| Crystal | Case | Method | Remark | Result |
|---|---|---|---|---|
| α-cristobalite SiO2(101) with 4.9 single silanols per nm² | reaction O-Cu(hfac)* + H2 → O-CuH* + Hhfac (co-reactant's ligand exchange; following O-H* + Cu(hfac)2 → O-Cu(hfac)* + Hhfac; the grafted Cu is bonded to one O of the surface), 1.63 nm² cell | transition-state theory on rev-vdW-DF2//r2SCAN+rVV10 | r2SCAN+rVV10 missed its lab check on barriers; the products lie above the transition state | log rate (base 10, s⁻¹ per free site) with the gas at 1 Torr as the initial state, at 100 °C -8.9; log rate (base 10, s⁻¹ per free site) with the gas at 1 Torr as the initial state, at 200 °C -6.2; log rate (base 10, s⁻¹ per free site) with the gas at 1 Torr as the initial state, at 300 °C -4.4; log rate (base 10, s⁻¹ per free site) with the gas at 1 Torr as the initial state, at 400 °C -3.2 |
| Si(110), with one H on each top Si atom | etch step (*Si)Si(OH)3 + HF(g) → *SiH + SiF(OH)3(g) (HF breaking the last Si-Si back bond; once the site has reacted with 2 H2O), 1.25 nm² cell | transition-state theory on r2SCAN+rVV10 | this method missed its lab check on barriers | log10 of the rate of passage through the TS in s⁻¹ per free site from the gas-phase reactant at 1 Torr and 25 °C -15.0; log10 of the rate of passage through the TS in s⁻¹ per free site from the gas-phase reactant at 1 Torr and 250 °C -7.4; log10 of the rate of passage through the TS in s⁻¹ per free site from the gas-phase reactant at 1 Torr and 600 °C -3.3; base-10 logarithm of the first-order rate constant in s⁻¹ for reaction of the adsorbed reactant at 25 °C -13.1; base-10 logarithm of the first-order rate constant in s⁻¹ for reaction of the adsorbed reactant at 250 °C -2.2; base-10 logarithm of the first-order rate constant in s⁻¹ for reaction of the adsorbed reactant at 600 °C 3.6 |